{"compound": "AuCsMnTe2", "space_group": "Cmme, No. 67", "system": "up-up-down magnetic order", "method": "LDA+U", "largest spin moment on one atom [μB]": 4.493, "energy relative to the parallel start [meV per Mn atom]": -63.17}